DFT results

near-interfacial V_O in an amorphous Al2O3/InGa3Zn2O8 bilayer, both layers amorphous, 1.2 Å from interface 1 on the amorphous Al2O3 side
functional: r²SCAN
remark: one site in one model; shallow levels aren't counted; a nearby site is lower; a lower state of another sort isn't counted; includes a wider rearrangement of the stack; a lower structure may be missing
thermodynamically stable charge state for all Fermi levels in the gap of amorphous InGa3Zn2O8: 2 e

an O vacancy with added 2 H near the interface of amorphous HfO2 on amorphous InGa3Zn2O8, 1.0 Å into the amorphous HfO2 from interface 1
functional: r²SCAN
remark: one site in one model; shallow levels aren't counted; the passivant doesn't stay bonded at the defect; includes a wider rearrangement of the stack
thermodynamically stable charge state for all Fermi levels in the gap of amorphous InGa3Zn2O8: 4 e